BN [F-43m], Mn on B's site, charge 0, spin 2, about D2d symmetry, nucleus: B with 4 N at 1.50 to 1.58 Å, 2.63 Å from the atom with the most spin, mean of 4 alike; DFT-HSE06 (remark: the ground state is unsure); quadrupole coupling eQVzz/h of ¹¹B: 0.32 MHz; field-gradient asymmetry η: 0.56; net spin on the atom (in its Voronoi cell): 0.015 electrons; net s spin on the atom (in its PAW sphere): 0.002 electrons; net p spin on the atom (in its PAW sphere): 0.003 electrons